DFT results

## orthorhombic Ga<sub>2</sub>AlNAs<sub>2</sub> in Imm2, no. 44, germanium substituting for arsenic (next to 4 Ga), 1 in 10
DFT-LDA results
remark: doubtful: it includes the strain energy of another functional's geometry
energy of substitution: 1.07 eV

## orthorhombic rubidium copper bromide RbCuBr<sub>3</sub> in Pbcn, no. 60, (0 1 0) surface, 6.1 Å film
DFT-LDA results
remark: not the ground state; doubtful: it includes the strain energy of another functional's geometry
surface energy per unit area: 0.19 J/m^2

## monoclinic intermetallic Ni<sub>2</sub>Cu<sub>3</sub> in C2/m, no. 12, (0 0 1) surface, 5.3 Å film
PW91 results
mean density of states in a window of roughly ±0.2 eV centred on E<sub>F</sub>: 1.055 states/eV per atom
spin polarisation near the Fermi level: -55.90 %
max. atomic spin moment m<sub>s</sub>: 0.382 μB

## NbSe4 in P4/mcc
PW91 results
theoretical VBM–CBM gap: 0.00 eV

## NiCu4 in C2/m, (100) surface, 10.7 Å film
DFT-LDA results
mean density of states in a window of roughly ±0.2 eV centred on E<sub>F</sub>: 0.482 states/eV per atom

## trigonal Cd<sub>3</sub>Zn<sub>3</sub>S<sub>4</sub>Se<sub>2</sub> in P3m1, no. 156
PBE0 results
theoretical largest energy gap near the Fermi level: 2.616 eV
theoretical energy separation between the highest filled and lowest empty states: 2.616 eV

## orthorhombic tungsten tantalum silicide WTaSi<sub>4</sub> in Cmmm, no. 65, (1 0 0) surface, 9.2 Å film
DFT (PBE) results
surface energy per unit area: 2.22 J/m^2

## LiNbO3-type MgSiO<sub>3</sub>, (11-20) surface, 9.8 Å film
DFT (PBEsol) results
theoretical direct gap E<sub>g</sub>,dir: 3.299 eV
experiment: bulk MgSiO3 (enstatite, Pbca): band gap 8.8 eV (300 K, normal-incidence specular reflectance)